DFT results

With DFT-PBEsol, we obtain for orthorhombic Cu2CdPbO2Te2 [Fmm2] (at 2 GPa) a density of states N(E) averaged over approximately E_F ± 0.2 eV of 0.320 states/eV per atom.
With r2SCAN+D3(BJ), we obtain for FrK4Br5 [Immm] (+3.6% uniaxial strain along [010]) a strain energy E_s of 4.830 meV/atom and a uniaxial stress σ (positive in tension) of 1.035 GPa.